Calculated properties

Compound; Space group; Method; Lowest optical phonon at the zone centre (negative if imaginary) [cm⁻¹]
CsF4Sc; I-4m2, #119; SevenNet-l3i5 (machine-learned potential); -43.62